Computed values

Compound & Space group & Case & Theory & Enthalpy relative to the P4/mmm structure [meV/atom] \\
\hline
Pb2ZrTiO6 & P4mm & at 2.5 GPa & r2SCAN & -31.87 \\